Relaxed structures from a DFT study of the gas-phase protolysis SiH3N(CH3)2 + CH3CH2OH → SiH2(N(CH3)2)(OCH2CH3) + H2

They can include metastable forms and fragments. Learned potentials proposed many of the starting structures.

A free molecule (4 C, 13 H, 1 N, 1 O and 1 Si atoms, singlet), relaxed in ωB97X-D3(BJ):
20
pbc="F F F"
C -0.385 -1.701 1.493
H -0.626 -2.643 0.977
H 0.538 -1.293 1.051
H -0.192 -1.923 2.555
C -1.534 -0.714 1.353
H -1.292 0.233 1.874
H -2.444 -1.116 1.83
O -1.845 -0.464 -0.012
Si -1.175 0.811 -0.816
H -1.525 2.066 -0.098
H -1.766 0.711 -2.17
N 0.53 0.818 -0.942
C 1.217 -0.133 -1.795
H 1.673 -0.96 -1.216
H 0.514 -0.578 -2.517
H 2.023 0.361 -2.368
C 1.394 1.489 0.007
H 0.819 2.213 0.604
H 1.881 0.78 0.705
H 2.196 2.044 -0.514
